compound, space group, system, functional, remark, result, expt.
Al2BAs3, No. 156, -, PBEsol, without LO-TO splitting, ω_max(Γ) 628 cm^-1, -
CdTl4P4S, No. 160, -, HSE06, -, average volume per atom 27 Å³/atom, -
Ag2SrGeCl6, No. 146, -, PBEsol, -, average volume per atom 25 Å³/atom, -
Zr2Cd, No. 139, -, HSE06, -, average volume per atom 22 Å³/atom, -
TaRuZnNi, No. 47, -, HSE06, -, average DOS within approximately ±0.2 eV of the Fermi level 0.427 states/eV per atom; average band velocity magnitude at E_F 4.063 10⁵ m/s, -
NaAlAsH, No. 186, -, HSE06, -, electron effective mass 0.34 m_0, -
MnNi2Ga, Fm-3m, -, PBEsol, -, magnetization M 1.0 Bohr magnetons per atom, saturation moment per atom 1.05 μB
MgCd4Se5, R3m, "+2.4% biaxial strain in the (0001) plane, other dimensions held", PBEsol, -, lowest zone-center optical phonon frequency (negative if imaginary) 25.69 cm^-1, -
Mg2ScPd2, No. 12, -, PET-MAD-S 1.6 (machine-learned potential), -, shear modulus (VRH average) 20.20 GPa; Young's modulus (Voigt–Reuss–Hill average) 55.90 GPa; VRH Poisson's ratio 0.384; aggregate compressional wave velocity V_P 4.305 km s⁻¹; polycrystalline transverse sound velocity 1.871 km s⁻¹; Debye temperature (elastic) 241.7 K, -
Ni7Au, No. 225, -, HSE06, "doubtful: the cells may be in different spin or electronic states, so their differences needn't come from the stated change", average volume per atom 12 Å³/atom, -
Au2MnZrSe4, No. 42, -, PBEsol+DMFT, -, largest screened d-shell local moment in the paramagnetic phase 4.731 μB; maximum equal-time d-shell moment 4.761 μB, -
PbS, No. 166, on the lattice of HgS, r²SCAN+rVV10, -, average DOS within approximately ±0.4 eV of the Fermi level 0.033 states/eV per atom; highest phonon frequency at q = 0 for the cell used in the calculation 261.5 cm^-1, -
Mg2TaCu, No. 139, -, BLYP, -, E_f 0.2 eV atom⁻¹, -
CaMg2Zn3, P4/mmm, -, MACE-MPA-0 (machine-learned potential), -, average volume per atom 20 Å³/atom, -
AlZrIn6, P4/mmm, -, optB88-vdW, doubtful: it includes the strain energy of another functional's geometry, E_f 0.0 eV atom⁻¹, -
Ba4P2ClBr, No. 10, -, GAM, -, Debye temperature (elastic) 193.0 K, -
ZnO, -, +1.8% shear strain between [1-100] and [11-20], PBEsol, -, calculated min. direct gap 0.700 eV, unstrained ZnO (P63mc): band gap 3.3 eV (298 K)
Y2S2Se, No. 71, -, PBEsol, -, E_f -2.1 eV atom⁻¹, -
CsPbBr3, No. 140, -, revM06, -, calculated bandgap energy 4.1 eV, -
CaMnSe2O8, C2/m, on the lattice of CaMnS2O8, SCAN+rVV10, -, magnetization M 0.4 Bohr magnetons per atom, -
CdInPSe, No. 160, "-4.5% uniaxial strain along [0001], other dimensions held", PBEsol, -, strain-induced change in total energy 18.51 meV atom⁻¹; uniaxial tensile stress (negative in compression) -4.913 GPa, -
Ti4Ag, I4/mmm, -, EAM (force field), -, C44 50.80 GPa; VRH Poisson's ratio 0.354; aggregate compressional wave velocity V_P 5.020 km s⁻¹; polycrystalline transverse sound velocity 2.385 km s⁻¹; Debye temperature (elastic) 305.3 K, -
Zn6S3Se2Te, No. 156, +1.5% biaxial strain in the (0001) plane, r2SCAN, without LO-TO splitting, ω_max(Γ) 327 cm^-1, -
VWMo2Si8, Pmmm, -, PBEsol, -, average volume per atom 13 Å³/atom, -
InAl7N5AsP2, No. 6, +1% uniaxial strain along [010], sX-LDA, doubtful: the gap is so narrow that the bands may be crossed or inverted, calculated bandgap energy 0.1 eV, -
Ga3AlN2As2, No. 42, -, TM, -, average DOS within approximately ±0.2 eV of the Fermi level 0.150 states/eV per atom, -
Pb3GeS3Se, No. 47, on the lattice of SnPb3S3Se, PET-OMAD-S (machine-learned potential), without LO-TO splitting, ω_max(Γ) 187 cm^-1, -
MgSO4, Cmcm, at 5 GPa, PBEsol, -, Debye temperature (elastic) 654.9 K, -
TiGe3C4, No. 156, -, PBEsol, -, electron effective mass 0.68 m_0, -
CsRbHfBr6, No. 82, -, r2SCAN, doubtful, E_f -2.0 eV atom⁻¹, -
ScGaAl2N4, No. 99, at 6 GPa, PET-MAD-S 1.6 (machine-learned potential), -, average κ_L at 300 K 10.58 W m-1 K-1; 300 K lattice thermal conductivity (LTC) transverse to the c axis 10.97 W m-1 K-1; lattice thermal conductivity parallel to c (300 K) 9.789 W m-1 K-1; orientation-averaged phonon thermal conductivity at 300 K for isotopically pure material 10.61 W m-1 K-1, -
La2Au3Zn, Pmm2, -, r2SCAN, -, average DOS within approximately ±0.2 eV of the Fermi level 0.719 states/eV per atom; intraband plasma frequency ω_p (isotropic average) 4.196 eV; orientationally averaged ρλ figure of merit 15.34 10⁻¹⁶ Ω m², -